{"formula": "tetragonal W2LaLiO8", "sg": "I-4, #82", "xc": "PBE", "remark": "doubtful", "hole eff. mass (directional harmonic avg.) [m0]": 2.254}